Calculated properties

monoclinic HfZr$_3$S$_6$Se$_2$ [P2/m], Ta-for-Zr substitution ($\mathrm{Ta_{Zr}}$) (site 3 of 3), 1-in-6 replacement; MACE-MPA-0+D3(BJ) (machine-learned potential); substitutional energy: 1.60 eV
trigonal SrRh$_2$P$_2$ [P3$_2$21]; r2SCAN; lattice parameter a: 6.732 Å; c-axis length: 7.057 Å
V2Pd9Bi [P4/mmm], neutral Pd vacancy (site 1 of 4), 24-atom cell; r2SCAN; DOS near E$_F$ (about ±0.4 eV): 0.745 states/eV per atom; DOS spin polarization near E$_F$: 44.43 %; net spin magnetization integrated over the cell: 7.775 μ_B; largest on-site spin moment: 1.981 μ_B
orthorhombic NbPtAu [Cmcm], (001)-oriented surface, 9.2 Å thick layer; LDA; DOS near E$_F$ (about ±0.2 eV): 0.898 states/eV per atom
trigonal Ti$_2$Ta$_2$AlC$_3$ [P3m1]; HSE06; ΔH$_f$: -0.86 eV/atom
orthorhombic Na$_3$BaCa$_2$Sb$_2$Bi [Amm2]; PET-OMAD-S+D3(BJ) (machine-learned potential); transverse elastic wave velocity in the polycrystal: 2.215 km s⁻¹; Debye temperature (elastic): 238.6 K
rhombohedral CaCuZnAl [R3m], (11$\bar{2}$0)-oriented surface, 4.2 Å thick layer; HSE06; work function Φ: 3.48 eV
hexagonal Ba$_2$Mg$_6$Sn$_3$ [P$\bar{6}$2m]; SevenNet-l3i5 (machine-learned potential); mean atomic volume: 30.4 Å³ per atom
PdSn [P63/mmc], (10-10) surface, 14.1 Å film; r2SCAN; DOS near E$_F$ (about ±0.2 eV): 0.513 states/eV per atom
rhombohedral MgSc$_2$Hf [R$\bar{3}$m], neutral Sc antisite on the Hf site ($\mathrm{Sc_{Hf}}$), 36-atom simulation cell; r2SCAN; average outward movement of the atoms coordinating the defect site: 0.045 Å; maximum change in position of a host atom: 0.069 Å
rhombohedral MgZnSSe [R3m], (11$\bar{2}$0)-oriented surface, 8.0 Å thick layer; r2SCAN; EA: 3.20 eV
Ta4AlC3 [P63/mmc], La substituting for Ta (6-fold site), 12.5% La; r2SCAN+SOC; DOS near E$_F$ (about ±0.4 eV): 0.258 states/eV per atom
YNiZn3 [P21/m], (100) surface, 12.1 Å film; r2SCAN-L; DOS near E$_F$ (about ±0.2 eV): 0.614 states/eV per atom
monoclinic AgGeTaO$_5$ [C2/c], neutral Ge-site vacancy ($\mathrm{V_{Ge}}$), 32-atom supercell, referenced to the pure elements; r2SCAN+rVV10; formation energy: 8.38 eV
Nb2O5 [C2/m], Ca substituting for Nb, 1 in 8; r2SCAN (remark: doubtful); theoretical maximum gap around the Fermi energy: 1.677 eV; vs experiment: Nb2O5 (phase not stated): band gap 3.4 eV (n-type)
tetragonal Mg$_2$ScPd$_3$ [P4/mmm], neutral Pd-site vacancy ($\mathrm{V_{Pd}}$) (next to 8 Mg and 6 Pd), 48-atom simulation cell; r2SCAN+D3(BJ); DOS near E$_F$ (about ±0.4 eV): 0.399 states/eV per atom
cubic Nb$_6$IrAu [Pm$\bar{3}$]; HSE06; highest phonon frequency at q = 0 for the cell used in the calculation: 288.2 cm⁻¹; Poisson's ratio (Voigt–Reuss–Hill average): 0.305; polycrystalline longitudinal sound velocity: 5.563 km s⁻¹; transverse elastic wave velocity in the polycrystal: 2.945 km s⁻¹; Debye temperature (elastic): 379.9 K
cubic SrMgLaIn [F$\bar{4}$3m], (110)-oriented surface, 11.2 Å thick layer; r2SCAN; work function Φ: 3.19 eV
L12 Fe$_3$Ga, Cu-for-Ga substitution ($\mathrm{Cu_{Ga}}$), 1-in-8 replacement; r2SCAN; substitutional energy: 1.08 eV
Cs3TeO4F [P-43m]; HSE06; lattice parameter a: 6.213 Å
rhombohedral PbSnTe$_2$ [R3m], neutral Sn antisite on the Pb site ($\mathrm{Sn_{Pb}}$), 28-atom supercell, referenced to the pure elements; r2SCAN; formation energy: 0.47 eV
trigonal Co$_7$Pd$_2$Ni$_5$ [P3m1]; EAM (force field); modulus of rigidity (Hill average): 60.15 GPa; Hill-averaged Young's modulus: 161.1 GPa; elastic stiffness coefficient c$_{11}$: 257.6 GPa; elastic stiffness coefficient c$_{12}$: 145.7 GPa; elastic stiffness coefficient c$_{13}$: 104.2 GPa; elastic stiffness coefficient c$_{33}$: 282.1 GPa
Hf5N4 [R-3m], O substituting for N (site 2 of 2), 1 in 16; r2SCAN; lattice parameter a: 3.191 Å; c-axis length: 39.42 Å; average nearest-neighbor distance at the 6-coordinate dopant site: 2.348 Å; change in cell volume per atom: 0.130 %
Ba3LaO4 [I4/mmm]; PBEsol; theoretical band gap: 0.00 eV
trigonal In$_3$PSb$_2$ [P$\bar{3}$m1], (11$\bar{2}$0)-oriented surface, 4.0 Å thick layer; PBEsol; theoretical band gap: 0.00 eV
tetragonal YbBi$_2$O$_4$I [P4/mmm], S-for-O substitution ($\mathrm{S_{O}}$), 1-in-16 replacement; r2SCAN+D3(BJ); substitutional energy: 3.38 eV
orthorhombic Ca$_2$TaPt$_3$Si$_4$ [C222], Ni-for-Pt substitution ($\mathrm{Ni_{Pt}}$) (4-fold site), 1-in-9 replacement; r2SCAN; substitutional energy: 1.33 eV
ZrTi2Fe3 [P4/mmm], neutral Ti vacancy, 54-atom cell; PBEsol (remark: doubtful); DOS near E$_F$ (about ±0.4 eV): 0.585 states/eV per atom
tetragonal Ta$_2$Pd$_9$Ni [P4/mmm], neutral Ni antisite on the Ta site ($\mathrm{Ni_{Ta}}$), 48-atom supercell, referenced to the pure elements; SevenNet-l3i5 (machine-learned potential); formation energy: 1.50 eV
tetragonal zinc thioindate (ZnIn$_2$S$_4$) [P$\bar{4}$2m]; v2-sregTM; electron effective mass: 0.20 m0
tetragonal Fe$_3$Co$_2$Ni$_3$ [P4mm], (110)-oriented surface, 6.9 Å thick layer; r2SCAN; work function Φ: 4.47 eV
tetragonal V$_7$Sn [I4/mmm], Cr-for-vanadium substitution ($\mathrm{Cr_{V}}$) (8-fold site), 1-in-28 replacement; BLYP; DOS near E$_F$ (about ±0.4 eV): 1.239 states/eV per atom